formula & space group & system & theory & remark & result \\
\hline
FeGe3 & P-1 & - & r2SCAN & - & theoretical gap between filled and empty levels 0.000 eV \\
Mg2WO5 & Cmcm & S substituting for O (3-fold site), 1 in 30 & DD-r²SCANH & - & theoretical widest gap near the Fermi level 4.143 eV; theoretical gap between filled and empty levels 4.143 eV \\
cubic ScAgZn$_2$ & Fm$\bar{3}$m & Lu-on-Sc substitution, substituted fraction x = 1/8 & PBEsol & - & density of states within about 0.4 eV of the Fermi level 0.369 states/eV per atom \\
tetragonal Sr$_2$CuFeO$_3$S(100) slab & P4/nmm & 3.8-Å-thick slab & r2SCAN & doubtful: a reported test of magnetic order or of stability may not show what is said of it & theoretical band gap 0.00 eV \\
tetragonal FeCo$_2$PtNi$_4$ & P4mm & neutral Ni-on-Pt antisite defect, 32-atom simulation cell & r2SCAN & - & mean outward shift of the defect site's first shell of neighbours -0.049 Å; largest shift of a host atom 0.056 Å \\
monoclinic V$_8$Mo$_3$(100) slab & C2/m & 10.7-Å-thick slab & r2SCAN & - & density of states within about 0.2 eV of the Fermi level 1.176 states/eV per atom \\
monoclinic RuFeP$_4$ & P2/m & neutral Fe vacancy defect, 24-atom simulation cell & LDA & - & theoretical gap between filled and empty levels 0.000 eV \\
rhombohedral YInSe$_2$ & R3m & neutral Y vacancy defect, 28-atom supercell, elemental reference states & MS-PBEl & doubtful: it includes the strain energy of another functional's geometry & formation energy 4.35 eV \\
tetragonal AgPbSeF(100) slab & P4/nmm & 12.3-Å-thick slab & HISS & doubtful: it includes the strain energy of another functional's geometry & surface energy 0.34 J/m² \\
tetragonal K$_2$LiScCl$_6$(100) slab & I4/m & 6.9-Å-thick slab & r²SCAN+rVV10 & - & electron affinity 2.33 eV \\
MgZnNa4Si2Se8 & Amm2 & - & r2SCAN & - & formation energy -0.97 eV per atom \\
monoclinic MnAu$_8$Cu$_2$ & C2/m & - & PBEsol & - & volume 15.8 Å³ per atom \\